Computed values

| Crystal | Symmetry | Case | observed | Theory | Remark | Result |
|---|---|---|---|---|---|---|
| monoclinic PtAgCu<sub>2</sub> | P2 | on the lattice of NiAgCu2 | - | PBEsol | - | mean nearest-neighbour (NN) spacing 2.560 angstrom; mean Pt-site bond distance (CN = 12) 2.614 angstrom |
| γ-CuI | F-43m | - | - | LDA | doubtful: it includes the strain energy of another functional's geometry | relative energy vs. the wurtzite polymorph -2.48 meV atom⁻¹ |
| tetragonal B<sub>4</sub>SbAs<sub>2</sub>P | P-42m | - | - | LDA | - | theoretical energy band gap 0.93 eV |
| Sr3PSb | Pmm2 | - | - | HSE06@PBE | - | theoretical energy band gap 0.81 eV |
| cubic WNi<sub>2</sub>Al | Fm-3m | - | - | AM05 | - | density of states within about 0.2 eV of the Fermi energy 0.651 states/eV per atom |
| rhombohedral ordered CoSi<sub>0.25</sub>Ge<sub>0.75</sub> | R3 | - | - | PBE | - | a-axis lattice constant 6.505 angstrom; c-axis length 7.894 angstrom; mass per unit volume 8.296 g/cc; mean nearest-neighbour (NN) spacing 2.350 angstrom |
| trigonal VMoSeTe<sub>3</sub> | P-3m1 | - | - | RPBE | - | density of states within about 0.4 eV of the Fermi energy 0.260 states/eV per atom; spin polarization near E<sub>F</sub> -22.00 %; largest single-site spin moment (m<sub>max</sub>) 1.127 Bohr magnetons |
| GaAl3O6 | R-3 | +1% biaxial strain in the (0001) plane | - | MACE-MPA-0+D3(BJ) (machine-learned potential) | - | E<sub>strained</sub> − E<sub>unstrained</sub> 3.110 meV atom⁻¹; mean biaxial stress (tension positive) 5.168 GPa |
| ScInGa2O6 | R3 | - | - | SevenNet-l3i5+D3(BJ) (machine-learned potential) | - | bulk modulus K 167 GPa |
| tetragonal BaNdV<sub>2</sub>O<sub>5</sub> | P4/mmm | - | - | PBEsol | doubtful: the run may have ended in a false, metastable or unconverged electronic or spin state | magnetization M 0.35 Bohr magnetons per atom |
| Pt3Hg | Pm-3m | +1.6% biaxial strain in the (111) plane | - | LDA | without LO-TO splitting | maximum zone-center phonon frequency (no LO-TO splitting) 185 1/cm |
| NiWO4 | P2/c | spins alternating (001) planes | - | B3LYP | - | magnetization M 0.00 Bohr magnetons per atom |
| trigonal HgTiNSb | P3m1 | at 4 GPa | - | PBE | - | a-axis lattice constant 4.045 angstrom; c-axis length 6.215 angstrom; mass per unit volume 7.244 g/cc; mean nearest-neighbour (NN) spacing 2.152 angstrom; shortest Sb nearest-neighbour distance 2.691 angstrom; maximum first-shell bond length around antimony 3.420 angstrom |
| rhombohedral SnC<sub>4</sub> | R3m | - | - | PBE | - | average volume per atom 9.5 A^3/atom |
| orthorhombic ZrSiO<sub>4</sub> | Ima2 | at 3 GPa | ZrSiO4 (phase not stated) at ambient pressure: band gap = 6.5 eV (approximate) | PBE | - | theoretical energy band gap 4.44 eV |
| trigonal GaAl<sub>5</sub>Sb<sub>3</sub>As<sub>3</sub> | P3m1 | - | - | r²SCAN | - | mass per unit volume 4.210 g/cc; mean nearest-neighbour (NN) spacing 2.525 angstrom; a-axis lattice constant 4.195 angstrom; c-axis length 20.57 angstrom; mean Sb-site bond distance (CN = 4) 2.626 angstrom |
| monoclinic BiSc<sub>6</sub>InN<sub>8</sub> | C2/m | - | - | LDA | - | density of states within about 0.4 eV of the Fermi energy 0.092 states/eV per atom |
| hexagonal Na<sub>2</sub>S | P6<sub>3</sub>/mmc | - | Na2S (Fm-3m): formation enthalpy = -364.8 kJ/mol, or -1.26 eV/atom (298 K) | MACE-MPA-0+D3(BJ) (machine-learned potential) | - | formation energy from the elements -1.12 eV atom⁻¹ |
| stannite-type Cu<sub>2</sub>CoSnSe<sub>4</sub> | - | +1.2% biaxial strain in the (110) plane | - | r²SCAN | - | magnetization M 0.35 Bohr magnetons per atom |
| triclinic Sn<sub>3</sub>SeO<sub>6</sub> | P-1 | -1.6% biaxial strain in the (001) plane | - | rev-vdW-DF2 | - | average volume per atom 16.2 A^3/atom |
| hexagonal Sc<sub>5</sub>Ru<sub>3</sub> | P6<sub>3</sub>/mcm | - | - | optB88-vdW | - | density of states within about 0.4 eV of the Fermi energy 0.735 states/eV per atom |
| rhombohedral Li<sub>2</sub>Ca<sub>4</sub>AgCd | R-3m | - | - | PET-MAD-S 1.6 (machine-learned potential) | - | elastic stiffness constant C<sub>44</sub> 15.20 GPa |
| orthorhombic TaWRu<sub>2</sub> | Pmmm | at 10 GPa | - | AM05 | - | density of states within about 0.2 eV of the Fermi energy 1.009 states/eV per atom; Fermi-surface average of v<sub>F</sub> 4.419 10⁵ m/s |
| cubic Eu<sub>2</sub>ErTaO<sub>6</sub> | Fm-3m | - | - | PBE+U | - | average volume per atom 14.7 A^3/atom |